Simulation summary

Q: What does RPBE on rescaled r²SCAN geometries give for a free-standing 0.49 nm diameter [0001] nanowire of Ru (space group P63/mmc) (6 atoms per repeat, 300 K, current along the wire) (remark: not checked against measurements)?
A: The ballistic conductance is 3.83 G₀, the ballistic conductance per cross-sectional area is 1.53 ×10¹⁵ S/m², the ratio to the bulk's ballistic conductance per area is 0.925, the ratio to the bulk's conductivity (at the same constant relaxation time) is 0.621 and the share of the ballistic conductance in the majority spin channel is 39 %.